First-principles data

We ran rev-vdW-DF2 on CH3CH2C on Al/Cu-terminated θ-CuAl2(101) and found that its shortest C-Cu distance (adsorbate C, surface Cu) is 1.96 Å, its shortest C-Al distance (adsorbate C, surface Al) is 1.97 Å, its longest intra-adsorbate C-C bond length is 1.53 Å and its max. C-H bond length (adsorbate) is 1.11 Å.

When the etch step (*Ge)2GeF2 + F2(g) → (*Ge)GeF3 + *GeF (F2 breaking the Ge-Ge back bond; once the site has reacted with 1 HF) on H-terminated Ge(111) (one H per surface Ge atom) (1.25 nm² surface cell) is calculated with HSE06-D3(BJ)//r²SCAN+rVV10 (remark: its k-points omit Γ, so the gap may be too wide), the calculated electronic gap of the starting thin slab model, counting surface states is 1.89 eV, the slab HOMO energy vs. vacuum before the reaction step is -5.39 eV and the vacuum-aligned LUMO level of the starting slab is -3.50 eV.

We ran r2SCAN on Zn2SnO4 (P4122) with Si at 3.1×10²¹ cm⁻³ on 12.5% of Zn sites (uncharged dopants in a regular array, each next to 4 oxygen atoms, r2SCAN lattice as before doping, point symmetry 1 at the dopant, SOC ignored) (remark: not checked against measurements; the host is distorted throughout the cell) and found that its calculated center of gravity of the in-gap impurity band relative to the valence-band maximum is 2.21 eV, its calculated lower edge of the in-gap impurity band relative to the VBM is 1.19 eV, its calculated E_max(in-gap impurity band) − Ev is 2.55 eV, its filling fraction of the dopant-induced band in the gap is 100 %, its in-gap IB weight on Si is 2 % and its contribution of the atoms neighboring Si to the in-gap impurity band is 17 %.

We ran r2SCAN on the point defect Sn_{i} in NbSi2 in P6222 (remark: not checked against measurements; it pushes an atom of Si off its site) and found that its E_sol(Sn) vs. bulk Sn is 4.41 eV.

We ran ωB97M-V//ωB97X-D3(BJ) on the gas-phase oxidative-addition pathway from Ni(PF3)3 + CH4 to NiH(CH3)(PF3)3 (remark: this method missed its lab check on transition metals' reaction enthalpies; a species has a lower, rearranged form) and found that its 298 K reaction enthalpy is 77.7 kJ mol⁻¹, its free enthalpy of reaction ΔrG at 100 °C and 1 bar is 135.7 kJ mol⁻¹, its free enthalpy of reaction ΔrG at 200 °C and 1 bar is 150.8 kJ mol⁻¹, its free enthalpy of reaction ΔrG at 300 °C and 1 bar is 165.7 kJ mol⁻¹ and its free enthalpy of reaction ΔrG at 400 °C and 1 bar is 180.2 kJ mol⁻¹.

We ran r2SCAN on an O atom (bonded to 2 In and 2 Zn; 3.46 Å from the defect) at interstitial H (charge -1; as a hydroxyl; nearest metals In at 2.4 Å, Zn at 2.5 Å, Zn at 2.5 Å, In at 2.6 Å and Zn at 3.4 Å) in amorphous In-Zn oxide (In:Zn = 1:2) (remark: not checked against measurements; a learned potential made the glass; it may ionize in a larger cell; metals trap two of the electrons, and in HSE06 such forms are almost never as stable as charge +1; without the cell's charged background, about 0.2 eV higher per unit of positive charge; with the core hole its sign may differ) and found that its ΔEB(O 1s, initial state) with respect to the pristine-film O average is -0.23 eV and its change in the atom's initial-state O 1s binding energy on introducing the defect is -0.24 eV.

We ran TASK on r²SCAN geometries on AlN:Tl (P63mc, [Tl] = 1.3×10²¹ cm⁻³, 2.78% of Al sites) (periodic neutral impurities, r2SCAN lattice of the undoped host, spin-orbit coupling neglected) (remark: not checked against measurements) and found that its Ev(doped) − Ev(undoped) for the lowest sublevel of the split edge is -0.505 eV, its spectral weight of the lowest VBM-derived level is 13 %, its shift of the second-lowest VBM sublevel (doped − undoped) is 0.047 eV and its SW of the 2nd-lowest VBM sublevel is 83 %.

When the gas-phase dissociative electron attachment e⁻ + Co(NH2)(cod) → Co(NH2)⁻ + cod (cod: 1,5-cyclooctadiene) is calculated with PBE0-D3(BJ)//ωB97X-D3(BJ) (remark: not checked against measurements), the thermodynamic threshold energy at 0 K is 1.14 eV.

We ran DD-r²SCAN on a substitutional vanadium impurity at the Si site neighboring interstitial H in 4H-SiC in P63mc (k configuration on the Si sublattice, M(q = -1) = 1 μ_B, M(q = -2) = 2 μ_B) (remark: such values missed their lab check) and found that its Franck–Condon shift dFC in charge state -1, from the geometry of charge state -2 is 0.36 eV, its Huang-Rhys parameter for charge state -1, from the relaxed geometry of charge state -2 is 4.1, its effective phonon energy at charge -1, -1/-2 configuration coordinate is 79 meV, its Franck–Condon shift dFC in charge state -2, from the geometry of charge state -1 is 0.36 eV, its Huang-Rhys parameter for charge state -2, from the relaxed geometry of charge state -1 is 4.2 and its effective phonon energy at charge -2, -1/-2 configuration coordinate is 77 meV.

We ran ωB97M-V/SMD//B3LYP-D4 with no outer waters on the reaction [NbO(OH)3(H2O)2] + C10H16N2O8 ⇌ [NbO(C10H13N2O8)(H2O)] + 4 H2O in aqueous solution (ligand, in any protonation state: ethylenediaminetetraacetate) (remark: not checked against measurements, and ωB97M-V/SMD's mean absolute error on binding constants is 9.3 log units) and found that its decadic logarithm of Keq at 25 °C is 15.7 and its standard Gibbs free energy of reaction at 25 °C is -89.4 kJ mol⁻¹.

When the point defect Rh_{i} in baddeleyite-type HfO2 (charge +2, spin 1/2, about Ci symmetry, nucleus: O with 4 Hf at 2.18 to 2.28 Å, 2.61 Å from the atom with the most spin, mean of 2 alike) is calculated with PBEsol on HSE06 geometries, the ¹⁷O Fermi contact term is -38.5 MHz, the ¹⁷O anisotropic HFCC A_aniso (A∥ = A_iso + 2A_aniso) is -14.2 MHz and the net unpaired spin inside the atomic Voronoi polyhedron is 0.095 electrons.

We ran r2SCAN on a single interstitial Pd atom in a-HfO2 (0 charge state, average over supercells) (remark: a learned potential made the glass) and found that its Bader charge of Pd at the start of migration is 0.04 e, its total magnetization at the starting point of the migration path is 0.0 μ_B, its distance between Pd and the closest neighboring atom in the initial configuration for migration is 2.08 Å and its host strain energy at the start of the migration path is 0.66 eV.

When a metal with a share of the trapped electrons at an O vacancy holding one H (charge -1; with two electrons trapped on metals) in amorphous oxide with a metal composition of In:Ga:Zn = 4:1:1 is calculated with r²SCAN ΔSCF (remark: not checked against measurements; a learned potential made the glass; without the cell's charged background, about 0.2 eV higher per unit of positive charge; most sites may ionize in a larger cell; some sites aren't minima in HSE06; some sites include a lasting rearrangement of the glass; most sites are probably less stable than at charge +1), the site-averaged Ga 2p CLS (9 Ga sites, site BE minus mean Ga BE in the defect-free film) is -0.38 eV, the lowest Ga 2p binding energy shift among 9 Ga sites with respect to the Ga average in the defect-free film is -0.64 eV, the highest gallium 2p binding-energy shift among the 9 sites occupied by gallium, with that element's mean in the defect-free film taken as zero is -0.02 eV, the site-averaged In 3d CLS (33 In sites, site BE minus mean In BE in the defect-free film) is -0.27 eV, the lowest In 3d binding energy shift among 33 In sites with respect to the In average in the defect-free film is -0.79 eV and the highest indium 3d binding-energy shift among the 33 sites occupied by indium, with that element's mean in the defect-free film taken as zero is 0.24 eV.

When the (F_{O}–W_{Hf}) defect complex in HfZrO4 in Pc (polar orthorhombic phase, Hf and Zr in alternate (001) planes, charge -1, spin 1, on the O site with 2 Hf and 1 Zr at a mean 2.11 Å, about C1 symmetry, nucleus: O with 1 W at 2.05 Å, 1 Hf at 2.11 Å and 2 Zr at 2.13 to 2.22 Å, 2.05 Å from the atom with the most spin) is calculated with HSE06, the oxygen-17 hyperfine interaction tensor eigenvalue closest to zero is -0.42 MHz, the oxygen-17 hyperfine interaction tensor eigenvalue with the middle absolute value is -3.04 MHz, the principal component of A(¹⁷O) with the largest absolute value is 7.18 MHz and the core contribution to the ¹⁷O Fermi contact term is 1.47 MHz.

We ran DD-PBE0 on HSE06 geometries on the point defect Ag_{Ga} in wurtzite GaN in P63mc (q = -1, S = 1/2, approximately C_3v symmetry) and found that its spin population summed over all Ag atoms is 0.32 electrons, its spin population summed over all Ga atoms is 0.01 electrons and its spin population summed over all N atoms is 0.68 electrons.

When dissolved V in NiSi2 in Fm-3m (Δμi ≤ 0 and vacancy E_f ≥ 0 as the only bounds on the rich limits, no limits from other compounds) is calculated with PBEsol on r²SCAN geometries (remark: not checked against measurements; this route is in doubt), the activation energy for interstitial diffusion at equilibrium under Ni-rich conditions, referenced to the most stable site is 5.51 eV and the activation energy for interstitial diffusion at equilibrium under Si-rich conditions, referenced to the most stable site is 5.51 eV.